Computed values

Calculations on Ni substituting for Si at the Σ11 (113)[1-10] symmetric tilt grain boundary in fluorite CoSi2 (1.07 solutes per nm² of boundary) with RPBE (remark: not checked against measurements) yield a most-stable-site segregation energy, bulk CoSi2 same-site reference, negative when bound of -1.26 eV.